DFT results

r2SCAN+rVV10 gives USb$_{2}$O$_{6}$ (C2/m) a C$_{11}$ of 93.1 GPa, a C$_{12}$ of 46.7 GPa, a C$_{13}$ of 25.0 GPa, a C$_{22}$ of 194 GPa, a C$_{23}$ of 7.0 GPa and a C$_{33}$ of 59.9 GPa. r²SCAN predicts that Sc$_{2}$Mg$_{2}$Pd (I4/mmm) (remark: metallic, and in good metals electrons carry most of the heat) has a B/G of 1.73, a P-wave velocity V$_{P}$ of 5.33 km/s, a transverse elastic wave velocity v$_{t}$ of 3.05 km/s, a Debye sound velocity v$_{D}$ of 3.38 km/s, a T$_{Debye}$ of 365 K and a minimum phonon thermal conductivity of 0.83 W m⁻¹ K⁻¹. r2SCAN+rVV10 predicts that C$_{2}$H$_{10}$F$_{10}$N$_{2}$Np$_{2}$ (C2/c) has a c-axis hole mass m$_{h}$,c of 9.7 m0 and a hole mass along the b-axis of 20 m0. r²SCAN gives Zr$_{3}$PdPtAuZn$_{3}$ (P-6) a ⟨V$_{Bader}$⟩(Zr) of 14.2 Å3, a ⟨V$_{Bader}$⟩(Pd) of 22.5 Å3, a ⟨V$_{Bader}$⟩(Pt) of 24.7 Å3, a ⟨V$_{Bader}$⟩(Au) of 23.2 Å3 and a ⟨V$_{Bader}$⟩(Zn) of 15.0 Å3. r2SCAN+rVV10 gives Cs$_{2}$SrEuBi$_{2}$ (P-4m2) a computed direct band gap of 0.34 eV and a computed electronic band gap E$_{g}$ with SOC included of 0.11 eV. r²SCAN gives CaCuGa$_{2}$Al (I-4m2) a worst-axis ρ$_{0λ}$ of 14.5 ×10⁻¹⁶ Ω m². r2SCAN+U shifted to the HSE06 gap gives Mn2Ga4O9 (C2/c) an E$_{onset}$ (direct absorption, α = 1/μm) of 2.87 eV, a computed excess of the optical onset over the energy gap of 0.04 eV, an E$_{onset}$ (direct absorption, α = 10/μm) of 4.23 eV, a direct absorption coefficient at 589 nm of 0.00 per μm and a maximum theoretical PV efficiency for a 0.5-micrometer-thick absorber (direct absorption only) of 4.3 %. r2SCAN+rVV10 predicts that Ca$_{2}$RhSi (R3m) has a ⟨q$_{Bader}$⟩(Ca) of 1.03 e, a ⟨q$_{Bader}$⟩(Rh) of -1.92 e and a ⟨q$_{Bader}$⟩(Si) of -0.14 e. r²SCAN predicts that ScHf$_{4}$Ti (C2) has a C$_{11}$ of 170 GPa, a C$_{12}$ of 61.7 GPa, a C$_{13}$ of 62.9 GPa, a C$_{22}$ of 176 GPa, a C$_{23}$ of 59.6 GPa and a C$_{33}$ of 182 GPa. r2SCAN+rVV10 gives WMo$_{2}$Te$_{4}$Se$_{2}$ (P3m1) an electron DOS mass m$_{de}$ of 1.5 m0, an effective density of states in the conduction band at room temperature of 4.4e+19 cm⁻³, a spacing of the two lowest CBs of 0.91 eV, an effective mass (holes) of 0.82 m0, a density-of-states mass m$_{d}$* for holes of 1.5 m0 and a hole effective density of states (Nv) at room temperature of 4.7e+19 cm⁻³. r²SCAN predicts that tetragonal FeCo₂AuN (iron cobalt gold nitride) (P4/mmm, #123) has a minimum Co–N interatomic distance of 1.91 Å, a minimum Fe–N interatomic distance of 1.96 Å and a minimum Fe–Au interatomic distance of 2.69 Å. r²SCAN gives La$_{8}$CoIn$_{2}$ (C2/m) a size of the In NMR quadrupolar coupling C$_{Q}$ of 99.5 MHz and a highest zero-field quadrupole resonance frequency of the In nuclei of 15.4 MHz. r²SCAN predicts that Zr$_{3}$Se (I-4) has a cell volume per atom of 20.8 Å3/atom. r2SCAN+rVV10 predicts that γ-chlorpropamide (C$_{10}$H$_{13}$ClN$_{2}$O$_{3}$S) has a splitting of the top two valence bands of 0.00 eV. r2SCAN + SOC gives PdC$_{10}$N$_{2}$H$_{8}$Br$_{2}$Cl$_{2}$ (P-1) a SOC-induced valence-band spin splitting of 0.00 meV, a k-linear spin-splitting coefficient of the valence band of 0.00 eV Å, a spin splitting of the conduction band of 0.00 meV and a conduction-band spin-splitting coefficient α of 0.00 eV Å. r²SCAN predicts that Ti$_{2}$NiPdCu$_{2}$In$_{2}$ (P-4m2) has a C$_{11}$ of 233 GPa, a C$_{12}$ of 73.0 GPa, a C$_{13}$ of 137 GPa, a C$_{33}$ of 170 GPa, a C$_{44}$ of 81.7 GPa and a C$_{66}$ of 20.9 GPa. r²SCAN predicts that Sr$_{2}$PtZn$_{3}$Al$_{4}$ (P-4m2) has a heat of formation of -0.46 eV per atom. r²SCAN predicts that Cs$_{2}$RbHg$_{2}$F$_{7}$ (I4/mmm) has a ⟨q$_{Bader}$⟩(Cs) of 0.91 e, a ⟨q$_{Bader}$⟩(Rb) of 0.92 e, a ⟨q$_{Bader}$⟩(Hg) of 1.30 e and a ⟨q$_{Bader}$⟩(F) of -0.76 e. r²SCAN gives Y$_{2}$MgCo$_{2}$ (C2/c) a ⟨V$_{Bader}$⟩(Y) of 17.9 Å3, a ⟨V$_{Bader}$⟩(Mg) of 9.4 Å3 and a ⟨V$_{Bader}$⟩(Co) of 29.0 Å3. r2SCAN+rVV10 predicts that Y$_{4}$ZrSb$_{5}$ (I4/m) has an optical absorption per unit volume of a small spherical particle in water between 400 and 700 nm of 13 μm²/μm³ and an optical absorption per unit volume of a small spherical particle in water between 700 and 1350 nm of 5.9 μm²/μm³. r2SCAN+U gives ThV$_{2}$O$_{6}$ (C2/m) a heat of formation of -3.05 eV per atom. r²SCAN gives Sr$_{3}$ScZn$_{4}$ (P4/mmm) an interband ε$_{2}$ at 0.5 eV of 119, an interband ε$_{2}$ at 0.75 eV of 53, an interband ε$_{2}$ at 1 eV of 26, an interband ε$_{2}$ at 1.25 eV of 16, an interband ε$_{2}$ at 1.5 eV of 12 and an interband ε$_{2}$ at 2 eV of 9.9. r2SCAN+U gives Mg$_{2}$NiTa$_{2}$O$_{8}$ (C2/c) a hole effective density of states (Nv) at room temperature of 1.6e+20 cm⁻³, a separation of the two highest valence bands in the VBM spin channel of 0.07 eV and an energy spacing ΔE between the α- and β-spin valence-band tops of 0.38 eV. r²SCAN gives BaAgInSn2 (I4mm) an unscreened free-carrier plasma energy ħω_p of 5.41 eV, a minimum principal-axis bare plasma energy ħω_p,min of 3.55 eV, a lowest volume plasmon energy E$_{p}$ of 10.83 eV, a localized surface plasmon resonance quality factor −ε$_{1}$/ε$_{2}$ at 633 nm of 0.08, a solar-weighted absorptance of an optically thick sample of 38 % and a visible transmittance T$_{vis}$ at a film thickness of 10 nm of 27 %.